Computed values

tetragonal Fe1 Pd9 Zn2 (P4/mmm) by DFT (PBEsol) => volume 14 Å^3/atom
triclinic H1 P1 Rb1 (P1) by SevenNet-0 (machine-learned potential) (remark: doubtful: it relaxed to a cell whose proportions differ from the given one's by over 8%) => volume 30 Å^3/atom
tetragonal Mo2 V1 (I4/mmm) by GW (G0W0@PBEsol) => calculated band gap 0.0 eV
Lu3Ta2N5O2 (I4/mmm) by DFT (PBEsol) => calculated band gap 0.2 eV
monoclinic As1 Cl2 F1 (Cm) by PET-MAD-S 1.6+D3(BJ) (machine-learned potential) (remark: doubtful: it relaxed to a cell whose proportions differ from the given one's by over 8%) => bulk modulus 8 GPa
monoclinic ordered Rb0.5Na0.5PbSb0.25As0.75 (Cm), biaxial ε∥ = +1%, (001) plane by HSE06 hybrid DFT => cell length a 25.80 Å, lattice parameter b 4.400 Å, c lattice constant 7.502 Å, crystal density 5.683 g/cm3, average nearest-neighbour interatomic distance 2.963 Å, minimum first-shell coordination distance d_min of Pb 2.800 Å
hexagonal Al1 Pt1 Zr1 (P-62m), under uniaxial strain of -3% in the [1-100] direction, other dimensions fixed by r2SCAN meta-GGA => calculated band gap 0.0 eV
rhombohedral Bi1 I6 In1 Na2 (R3), biaxial ε∥ = -0.5%, (0001) plane by DFT-LDA => calculated min. direct gap 1.668 eV
hexagonal tin telluride (P6_3/mmc), wurtzite starting geometry by OFR2 => calculated band gap 0.5 eV; vs experiment: SnTe (NaCl type, Fm-3m): band gap = 0.18 eV (at L)
tetragonal Al3 Co1 Ru4 (P4/mmm) by DFT (PBEsol) (remark: not the ground state) => net magnetic moment μ 0.0 Bohr magnetons per atom
hexagonal Ga2 La1 (P6/mmm) by DFT-LDA => density of states within about 0.2 eV of the Fermi energy 0.605 states/eV per atom, average vF 4.237 10⁵ m/s
trigonal Hf1 Mo2 N4 V1 (P3m1), biaxial ε∥ = +1%, (0001) plane by SevenNet-0 (machine-learned potential) => volume 10 Å^3/atom